crystal	system	theory	remark	net Rh growth per cycle (400 °C) [atoms/nm²]
thermal ALD of Rh on Rh(211) from Rh(CH2CHCH2)3, then N2H4	doses: 10 Pa for 2 s then 100 Pa for 10 s, with 5 s purges	a mean-field microkinetic model on rev-vdW-DF2 (worse than guessing on published processes)	this model missed its lab check; every site acts as a step edge in the model; the precursor already loosens a ligand as it lands; the model has no sink for the precursor's carbon, so any that stays limits growth; self-limited growth	1.4